Computed values

With r2SCAN+rVV10, we obtain for the Cu-Ag-In compound Cu$_2$Ag$_6$In (space group Immm) (remark: doubtful: it includes the strain energy of another functional's geometry) a formation energy per atom of 0.06 eV/atom.
Calculations on KVTe2O8 (space group C2/m) with DFT-PBEsol yield a formation energy per atom of -1.35 eV/atom.
With vdW-DF-C09, we obtain for C8H18N2O4 (space group C2/m) (remark: doubtful: it includes the strain energy of another functional's geometry) a formation energy per atom of -0.49 eV/atom.
Calculations on the Ti-Ru-Ni-In compound TiRuNi$_3$In$_3$ (space group Amm2) with DFT-HSE06 (remark: doubtful: it includes the strain energy of another functional's geometry) yield a formation energy per atom of -0.28 eV/atom.